First-principles data

MACE-MPA-0 (machine-learned potential) predicts that a neutral magnesium monovacancy (site 2 of 2) in Mg3GeSi4N8 [C2] (32-atom cell, from the pure elements) has a defect formation energy of 2.15 eV.